crystal & symmetry & functional & V/N [Å³/atom] \\
\hline
Ag$_2$PdBa$_5$O & Cmc2$_1$, No. 36 & r2SCAN & 37 \\